crystal; system; method; remark; apparent barrier (transition state vs. separated reactants) [eV]; activation barrier from the adsorbed state [eV]; increase in TS energy caused by the inhibitor, relative to the uninhibited surface, each at its best site [eV]
a-Al₂O₃ (7.2 OH/nm²); "reaction O-H* + MoOCl4 → O-MoOCl3* + HCl at a full inhibitor layer of ethanol (bound by EtOH + OH* → C2H5O* + H2O; 5.4 per nm²), less one molecule per cell,, 1.11 nm² cell"; rev-vdW-DF2//r2SCAN+rVV10; "not checked against measurements; from a constrained structure, not a true saddle; one patch of a glass that a learned potential made; the slab has a lower form"; 1.23; 2.01; 2.22